First-principles data

Calculations on N_O in amorphous In-Ga oxide (In:Ga = 1:1) (first shell of the O site before the defect is introduced: Ga at 1.81 Å, In at 2.05 and 2.21 Å) with DD-PBE0 (remark: a learned potential made the glass; not checked against measurements, and a related check on crystals missed; one site in one model) yield a reaction energy of filling the O vacancy (negative if favourable) (from ½N2, charge 0 when empty and -1 when filled, Fermi level at the conduction band minimum) of 0.70 eV and a reaction energy of filling the O vacancy (negative if favourable) (from ½N2, charge +2 when empty and -1 when filled, Fermi level at the conduction band minimum) of -0.13 eV.

With HISS, we obtain for N_O in amorphous Ga-Zn oxide (Ga:Zn = 2:1) (3-fold O site, pre-defect bonds to Ga of 1.85/1.90/1.90 Å) (remark: a learned potential made the glass; not checked against measurements, and a related check on crystals missed; one site in one model) a reaction energy of filling the O vacancy (negative if favourable) (from ½N2, charge 0 when empty and -1 when filled, Fermi level at the conduction band minimum) of -1.41 eV and a reaction energy of filling the O vacancy (negative if favourable) (from ½N2, charge +2 when empty and -1 when filled, Fermi level at the conduction band minimum) of -3.59 eV.